Task: estimate the HSE06 result for a (11-20) slab of CrMgRbBr6 in P312 (film thickness 6.6 Å).
Answer: CBM depth below vacuum 5.28 eV

Q: What does HSE12 give for a (11-20) slab of Al5PAsSb3 in R3m (film thickness 4.2 Å)?
A: The CBM depth below vacuum is 3.43 eV.